crystal & system & theory & remark & pKa at 25 °C & standard Gibbs energy of reaction at 25 °C [kJ/mol] \\
\hline
deprotonation of [Ce(C₁₀H₁₃N₂O₈)(H₂O)₂] to [Ce(C₁₀H₁₂N₂O₈)(H₂O)₂]⁻ and H⁺ in aqueous solution & ligand, in any protonation state: ethylenediaminetetraacetate & ωB97M-V/SMD//B3LYP-D4 with no outer waters and a literature proton hydration energy & this method missed its lab check; the method's mean absolute error on like measurements is 4.1 log units & 0.3 & 1.5 \\